DFT results

According to r2SCAN, IrPdBiO<sub>6</sub> in P4<sub>2</sub>nm has a magnetic moment on the palladium atom of 0.10 μ_B and a magnetic moment on the iridium atom of 0.49 μ_B.